Ti5Co (space group Cmmm) was studied in HSE, where its calculated energy gap equals 0.00 eV.
Within HISS, Ta2WO8 (space group No. 8) (remark: without LO-TO splitting) is found to have a highest phonon wavenumber at q = 0 (without LO–TO splitting) of 1042 cm^-1.
Ca2CdSe3 (space group Immm) was studied in r²SCAN, where its volume per atom equals 26.8 Å^3/atom.
Within PET-MAD-S 1.6 (machine-learned potential), CsRbMg2As2 (space group No. 99) is found to have a lowest q = 0 optical phonon frequency ν_opt (minus sign if imaginary) of 61.99 cm^-1, a direction-averaged lattice contribution to the thermal conductivity at room temperature of 2.317 W/mK, a phonon thermal conductivity perpendicular to the c-axis at room temperature of 3.142 W/mK, a κ_L along the c axis at room temperature of 0.666 W/mK and a κ_l,avg (300 K, no isotope scattering) of 2.354 W/mK.
Within BEEF-vdW, RuRh3 (space group No. 65) is found to have an enthalpy of formation of 0.03 eV/atom.
Pt2SiGe2 (space group No. 8) was studied in HSE, where its density of states within about 0.2 eV of the Fermi energy equals 0.255 states/eV per atom.
Ta3NbW2Mo2 (space group Pmm2) was studied in GGA-PBEsol (remark: without LO-TO splitting), where its highest phonon wavenumber at q = 0 (without LO–TO splitting) equals 251 cm^-1.
Within PET-OMAD-S (machine-learned potential), CaSn2S3 (space group I4/mmm) is found to have a volume per atom of 23.4 Å^3/atom.